formula	symmetry	system	method	energy of substitution [eV]
wurtzite-stannite Cu2ZnGeS4	Pmn21	W substituting for Zn, 1 in 4	DFT (r2SCAN)	3.6